First-principles data

According to HSE, triclinic Cs3LuH6 in P-1 has a calculated E_g^dir of 3.90 eV, a bandgap calculated with spin–orbit coupling (SOC) of 3.83 eV, a theoretical density of 3.98 g cm⁻³ and an energy above the convex hull of competing phases of 44 meV per atom. At the HSE level, Ba2InBi2F in P42/mcm shows a calculated E_g^dir of 1.42 eV and a bandgap calculated with spin–orbit coupling (SOC) of 0.69 eV. At the HSE level, B2AsP in P-4m2 shows a calculated E_g^dir of 1.98 eV and a bandgap calculated with spin–orbit coupling (SOC) of 1.74 eV. At the r2SCAN+rVV10 level, rhombohedral Rb2AgTbCl6 in R-3 (NSP calculation) (remark: 4f levels left out) shows a calculated E_g^dir of 4.63 eV. According to r²SCAN, orthorhombic NaCuSnTe2 in Pnma has a calculated E_g^dir of 0.93 eV. According to HSE, orthorhombic Cd4SeS3 in Pmn2_1 has a calculated E_g^dir of 2.01 eV and a bandgap calculated with spin–orbit coupling (SOC) of 1.95 eV. At the HSE level, trigonal GaAlS3 in P-3m1 shows a calculated E_g^dir of 2.87 eV and a bandgap calculated with spin–orbit coupling (SOC) of 2.80 eV. At the HSE level, hexagonal B4As3P in P6_3mc shows a calculated E_g^dir of 1.65 eV and a bandgap calculated with spin–orbit coupling (SOC) of 1.59 eV. At the HSE level, monoclinic SrCaU2O8 in C2/m shows a calculated E_g^dir of 3.69 eV. At the HSE level, orthorhombic Li2BiSbO6 in Pnn2 shows a calculated E_g^dir of 2.91 eV. According to HSE, orthorhombic LiScTi2N4 in Ccc2 has a calculated E_g^dir of 0.60 eV, a theoretical density of 4.35 g cm⁻³ and an energy above the convex hull of competing phases of 60 meV per atom. According to HSE, monoclinic Mg2ZnTe3 in Cc has a calculated E_g^dir of 2.93 eV and a bandgap calculated with spin–orbit coupling (SOC) of 2.64 eV.